Calculated properties

We ran a calculation of the electrons' pair interaction (RPA screening on LDA's bands, with Morel-Anderson retardation) on Mo2TiC2 (space group R-3m) and found that its Morel–Anderson pseudopotential for 25 meV phonons is 0.11.

When Sc2Zr3Te6 (space group P-31m) is calculated with a calculation of the electrons' pair interaction (RPA screening on LDA's bands, with Morel-Anderson retardation), the Morel–Anderson pseudopotential for 25 meV phonons is 0.11.